Calculated properties

TiN(100) (clean surface), reaction AlHMe2 → C2H6Al* + H* (by C-H scission, with the H going to the surface's N; AlHMe2 = hydridodimethylaluminium), surface cell area 1.16 nm² by r2SCAN+rVV10 → Bader charge of the reacting Ti atom at the transition state 1.88 e, Bader charge of the reacting N atom at the transition state -1.74 e, Bader charge of the reacting C atom at the transition state -1.18 e, Bader charge of the reacting H atom at the transition state 0.34 e